{"formula": "a free-standing (101) film of 8 cation layers cut from polar orthorhombic (Pca21) HfO2", "case": "polar axis c, with 3 NH3 taken up on each face per 36 Å² cell", "xc": "LDA on r2SCAN+rVV10 geometries", "remark": "not checked against measurements; it may have no barrier to the lower form; some molecules are loosely bound and turn easily; sensitive to the arrangement of H; only metastable", "vacuum level at the polarization's positive face minus that at its negative face [eV]": -2.29}